DFT results

formula & system & method & remark & result \\
\hline
wz-AlN with a cation-site Dy concentration of 4.17% & fully relaxed, single Al46Dy2N48 SQS & r2SCAN+rVV10 & - & unit-cell volume per cation site 21.27 Å³; c/a 1.598; mean wurtzite internal parameter u 0.3824 \\
undoped tetragonal ZrO2 (P42/nmc) with charge-uncompensated vacancies on 1.56% of O sites & sharing the in-plane lattice of the polar phase's (111) film at +2% biaxial strain, in the orientation where its own energy is lowest, Zr32O63 computational cell & r2SCAN+rVV10 & - & unit-cell volume per cation site 34.21 Å³; mean of the two in-plane normal stresses (positive in tension) 4.3 GPa \\
rock salt Al0.83Sc0.17N with Gd on 16.7% of the cation sites & stress-free, one quasi-random Al32Sc8Gd8N48 cell & r2SCAN+rVV10 & - & unit-cell volume per cation site 20.38 Å³ \\
wurtzite-structure AlN containing 8.33 at.% lithium and 8.33 at.% vanadium relative to total cations & fully relaxed, single Al40Li4V4N48 SQS & r2SCAN+rVV10 & only r2SCAN+rVV10 found the lowest electronic state & unit-cell volume per cation site 21.02 Å³; c/a 1.575; mean wurtzite internal parameter u 0.3881 \\
tetragonal (P42/nmc) phase of ZrO2 doped with Ga on 6.25% of cation sites, with 1.56% of the O sites vacant for charge compensation & εxx = εyy = -3% referred to the polar phase's (001) plane, this phase's own lowest-energy orientation, one SQS realization, Zr30Ga2O63 & r2SCAN+rVV10 & - & unit-cell volume per cation site 32.76 Å³; mean of the two in-plane normal stresses (positive in tension) -7.7 GPa \\
HfO2 in space group Pca2₁ (No. 29) & film orientation (001), +1% biaxial strain, lowest unconstrained path located for switching 32 formula units & r2SCAN+rVV10 & - & saddle-point volume per cation site 33.58 Å³; calculated band gap Eg (at the transition state) 5.02 eV \\
wurtzite ZnO with Ga on 4.17% of the cation sites and compensating vacancies on 2.08% of the cation sites & stress-free, one quasi-random Zn45Ga2O48 cell & r2SCAN+rVV10 & - & unit-cell volume per cation site 23.37 Å³; c/a 1.608; mean wurtzite internal parameter u 0.3814 \\
P21/c monoclinic phase of HfO2 with La dopants at 6.25% of cation sites and charge-neutralizing O vacancies at 1.56% of sites & εxx = εyy = -2% referred to the polar phase's (001) plane, this phase's own lowest-energy orientation, one SQS realization, Hf30La2O63 & r2SCAN+rVV10 & - & unit-cell volume per cation site 33.75 Å³; mean of the two in-plane normal stresses (positive in tension) -9.3 GPa \\
wz-AlN with a cation-site La concentration of 16.7% & (0001) growth plane, +3% biaxial strain, disorder represented by a single quasi-random Al40La8N48 supercell & r2SCAN+rVV10 & - & unit-cell volume per cation site 24.60 Å³; c/a 1.521; mean wurtzite internal parameter u 0.3911; mean of the two in-plane normal stresses (positive in tension) 9.4 GPa \\
monoclinic HfO2, space group P21/c, with Y on 6.25% and Nb on 6.25% of cation sites & εxx = εyy = +2% referred to the polar phase's (001) plane, this phase's own lowest-energy orientation, one SQS realization, Hf28Y2Nb2O64 & r2SCAN+rVV10 & - & unit-cell volume per cation site 34.65 Å³; mean of the two in-plane normal stresses (positive in tension) -0.1 GPa \\
h-BN-like AlN with 8.33% In substitution on the cation sublattice, layers constrained to be planar & -1% biaxial strain relative to the wurtzite phase's (0001) plane, one Al44In4N48 SQS cell & r2SCAN+rVV10 & - & unit-cell volume per cation site 19.18 Å³; c/a 1.477; mean of the two in-plane normal stresses (positive in tension) -40.1 GPa \\
polar orthorhombic (Pca21) HfO2 with N on 9.38% of the anion sites and compensating vacancies on 4.69% of the O sites & stress-free, Hf32O55N6 cell & r2SCAN+rVV10 & - & unit-cell volume per cation site 33.28 Å³; ⟨δ_polar⟩ of the anions from fluorite sites 0.217 Å \\
wurtzite ZnO with Ca on 25% of the cation sites & stress-free, one quasi-random Zn36Ca12O48 cell, lowest unconstrained path found for polarization reversal in 48 formula units & r2SCAN+rVV10 & - & saddle-point volume per cation site 25.79 Å³; c/a ratio at the saddle point 1.506; calculated band gap Eg (at the transition state) 1.92 eV \\
polar o-HfO2 with 3.12% of the cations replaced by Mg and 1.56% of the O sites left vacant as compensation & (111) film, εxx = εyy = +2%, single SQS cell (Hf31MgO63), lowest unconstrained switching pathway found, 32 f.u. switched & r2SCAN+rVV10 & - & saddle-point volume per cation site 33.70 Å³; calculated band gap Eg (at the transition state) 4.46 eV \\
layered hexagonal (held flat) Al0.67Sc0.33N with Ga on 8.33% of the cation sites & clamped to the wurtzite phase's (0001) plane at -2% biaxial strain, one quasi-random Al28Sc16Ga4N48 cell & r2SCAN+rVV10 & - & unit-cell volume per cation site 20.58 Å³; c/a 1.449; mean of the two in-plane normal stresses (positive in tension) -38.7 GPa \\
polar Pca2₁ phase of HfO2 with 3.12 cat.% Ce & cell relaxed to zero stress, single Hf31CeO64 SQS, all units switched together through Pbcm, oxygen penetrating the cation planes & r2SCAN+rVV10 & - & saddle-point volume per cation site 32.52 Å³; calculated band gap Eg (at the transition state) 2.47 eV \\
rock salt AlN with Zn on 8.33% of the cation sites and Ti on 8.33% of the cation sites & stress-free, one quasi-random Al40Zn4Ti4N48 cell & r2SCAN+rVV10 & - & unit-cell volume per cation site 16.98 Å³ \\
In/Ta co-substituted Pca2₁ Hf0.5Zr0.5O2 (In on 6.25% of cation sites, Ta on 6.25% of cation sites) & fully relaxed, single Hf14Zr14In2Ta2O64 SQS & r2SCAN+rVV10 & - & unit-cell volume per cation site 33.44 Å³; ⟨δ_polar⟩ of the anions from fluorite sites 0.285 Å \\
Hf-substituted wurtzite Zn0.67Mg0.33O (cation-site fraction 2.08%) with compensating cation vacancies (cation-site fraction 2.08%) & fully relaxed, single Zn30Mg16HfO48 SQS & r2SCAN+rVV10 & - & unit-cell volume per cation site 23.45 Å³; c/a 1.554; mean wurtzite internal parameter u 0.3989 \\
tetragonal (P42/nmc) Hf0.5Zr0.5O2 with Sr on 6.25% of the cation sites and compensating vacancies on 3.12% of the O sites & clamped to the polar phase's (111) plane at +2% biaxial strain, in its own lowest orientation, one quasi-random Hf15Zr15Sr2O62 cell & r2SCAN+rVV10 & the tetragonal cell is distorted, and is tetragonal only on average & unit-cell volume per cation site 34.31 Å³; mean of the two in-plane normal stresses (positive in tension) 4.0 GPa \\
Hf0.5Zr0.5O2 in space group Pca2₁ (No. 29) & (111) epitaxial film, biaxial strain of -2%, alloy modelled by one Hf16Zr16O64 SQS, spatially uniform switching where the spacer layers turn polar and the polar layers turn into spacers & r2SCAN+rVV10 & - & saddle-point volume per cation site 33.27 Å³; calculated band gap Eg (at the transition state) 4.81 eV \\
Y/Ta co-substituted Pca2₁ ZrO2 (Y on 6.25% of cation sites, Ta on 6.25% of cation sites) & Zr28Y2Ta2O64 SQS (one configuration), (001) film strained biaxially by +2%, collective polarization reversal, anions crossing the cation planes, Pbcm-mediated & r2SCAN+rVV10 & - & saddle-point volume per cation site 33.83 Å³; calculated band gap Eg (at the transition state) 3.85 eV \\
polar orthorhombic (Pca21) ZrO2 with Y on 6.25% of the cation sites and Ta on 6.25% of the cation sites & stress-free, one quasi-random Zr28Y2Ta2O64 cell & r2SCAN+rVV10 & - & unit-cell volume per cation site 34.02 Å³; ⟨δ_polar⟩ of the anions from fluorite sites 0.285 Å \\
polar Pca2₁ phase of HfO2 with 18.8 cat.% Sn & cell relaxed to zero stress, single Hf26Sn6O64 SQS, all units switched together through Pbcm, oxygen penetrating the cation planes & r2SCAN+rVV10 & - & saddle-point volume per cation site 32.34 Å³; calculated band gap Eg (at the transition state) 3.92 eV \\